Calculated properties

| compound | symmetry | case | functional | result |
|---|---|---|---|---|
| NbO2Br (niobium dioxide bromide) | Pmn21 | - | r2SCAN+rVV10 | density 4.12 g/cm³; energy above competing phases 163 meV/atom; cohesive energy 5.70 eV/atom |
| Ba3Sb2O3 | P63mc | H at an interstitial site (H_i) | the study of a defect (r2SCAN, against HSE06's band edges) | defect's formation energy in mid-gap, under the growth that favours it 1.44 eV |